DFT results

## praseodymium nickel silicide (PrNiSi) (P4/nmm, tetragonal)
r²SCAN results
volume: 19.0 Å³/atom